Simulation summary

SrCaCo₂O₅ (Pmmm) by DFT (PBEsol) -> volume per atom 12 Å3/atom
Re₃Ga (Cmcm) by DFT (LDA) -> volume per atom 14 Å3/atom